First-principles data

Ca2PdIn (space group P4/mmm), substitutional Pb impurity at the In site (Pb_{In}), 1 in 8 by DFT-HSE06 => density of states within about 0.4 eV of the Fermi energy 0.416 states/eV per atom
(11-20)-oriented Pd4Cu3Al2 surface (space group P-3m1), 8.4 Å film by DFT-r2SCAN (remark: doubtful) => density of states within about 0.2 eV of the Fermi energy 0.343 states/eV per atom
YSc2Ni3, (110) slab, about 9 Å thick by HISS => density of states within about 0.2 eV of the Fermi energy 0.434 states/eV per atom
ordered Sn0.375Ge0.625Te (space group Cm) by MS1 (remark: doubtful: it includes the strain energy of another functional's geometry) => mixing energy relative to SnTe and GeTe in the Pnma structure 48.53 meV/atom
(10-11)-oriented BaSi2 surface (space group P6/mmm), 11.6 Å film by DFT-r2SCAN (remark: doubtful) => density of states within about 0.2 eV of the Fermi energy 0.412 states/eV per atom
Si8C7Ge (space group Pmm2), neutral C vacancy (site 5 of 5), 64-atom cell by r2SCAN+SOC => density of states within about 0.4 eV of the Fermi energy 0.085 states/eV per atom
Zr10Ga3Bi3 (space group P-62m) by DFT-HSE06 => formation energy from the elements -0.57 eV atom⁻¹
(010)-oriented PdTeSe surface (space group P21/m), 7.8 Å film by DFT-r2SCAN => average nearest-neighbor distance 2.569 Å, distance between the top and bottom atomic planes of the slab 6.359 Å, minimum distance between any two atoms 2.525 Å
ZrTa2Al4 (space group I4/mmm), neutral vacancy on the Ta sublattice (V_{Ta}), 28-atom cell, from the pure elements by r2SCAN+SOC => ΔEf 2.77 eV
VCuAl (space group P4/nmm), substitutional Zr impurity at the vanadium site (Zr_{V}), 1 in 8 by DFT-PBEsol => substitution energy E_sub 1.09 eV
(110)-oriented ordered Sr0.8Ca0.2Te surface (space group I4/mmm), 13.1 Å film by DFT (LDA) => VBM depth below vacuum 4.61 eV
(010)-oriented IrP2 surface (space group P21/c), 5.8 Å film by DFT-HSE06 => calculated electronic band gap 0.98 eV; vs lab value: bulk IrP2 (arsenopyrite, P21/c): optical gap = 1.0 eV (powder, 295 K, approximate, diffuse reflectance)
La2Au3GaAl4 (space group P-4m2) by PET-MAD-S 1.6 (machine-learned potential) => elastic constant C44 43.72 GPa, Poisson's ratio (Voigt–Reuss–Hill average) 0.317
stannite-type Cu2ZnSnS4, substitutional W impurity at the Sn site (W_{Sn}), 1 in 5 by DFT-PBEsol => net spin magnetic moment per cell 1.926 μ_B, largest local magnetic moment (spin contribution) 0.934 μ_B
KAg2VO4 (space group I-42m) by optB88-vdW => hole effective mass (harmonic mean over directions) 1.209 m_0
RbKScSbTe4 (space group P2/m) by DFT (LDA) => mean atomic volume 33.0 A^3/atom
LaRhAgGa2 (space group P4/nmm) by DFT-PBEsol => calculated electronic band gap 0.00 eV
(100)-oriented RhCuSe4 surface (space group P2/m), 19.2 Å film by DFT-PBEsol => γ_surf 0.42 J m-2
Yb2Pd2In (space group P4/mbm), substitutional Pb impurity at the In site (Pb_{In}), 1 in 6 by DFT-PBEsol (remark: doubtful) => density of states within about 0.4 eV of the Fermi energy 0.385 states/eV per atom
GaAlAs2 (space group P1) by HSEsol => calculated widest DOS gap near the Fermi level EF 1.735 eV, calculated energy gap between occupied and unoccupied states 1.735 eV
Sr2ZnPAs, (100) slab, about 14 Å thick (on the ordered crystal's own axes), with Sb for the outermost P by DFT-PBEsol => average nearest-neighbor distance 2.689 Å, separation of the outermost nuclei along the surface normal 13.47 Å, dNN between a substituted site and the rest of the film 2.607 Å
ordered ZnS0.75Te0.25 (space group I-42m) by SevenNet-l3i5 (machine-learned potential) => elastic constant C44 33.71 GPa, max. Γ phonon freq. (computed cell) 280.2 cm^-1, Poisson's ratio (Voigt–Reuss–Hill average) 0.327, longitudinal acoustic velocity (polycrystalline average) 4.580 km/s, aggregate shear-wave velocity VS 2.321 km/s, Debye temperature (elastic) 274.7 K
(100)-oriented ScAu8Ag2 surface (space group C2/m), 21.4 Å film by DFT-r2SCAN => γ_surf 1.06 J m-2
(010)-oriented Sr2GeAsSb surface (space group P-1), 14.0 Å film by DFT-r2SCAN => γ_surf 0.28 J m-2